{"compound": "N-terminated rock-salt TaN(111) / C54 TiSi2(001) junction", "system": "bottom-to-top sequence, commensurate at 7:3 surface unit cells, largest strain 0.3%, close-packed rows of consecutive crystals misoriented by 18°, indexed with a < b < c", "method": "RPBE", "remark": "the same calculation in r2SCAN missed its lab check; an idealized interface", "adhesion work Wa of TiSi2 on underlying TaN [J m-2]": 0.88}
{"compound": "TiC(001)/Rh(111) (rock-salt/fcc) heterostructure", "system": "from bottom to top, interface supercell of 10:15 surface cells, strain no more than 1%, close-packed rows 4° off those of the crystal before", "method": "r²SCAN", "remark": "this method missed its lab check; an idealized interface; it has moments that may be an artifact", "work of adhesion of Rh on TiC [J m-2]": 2.93}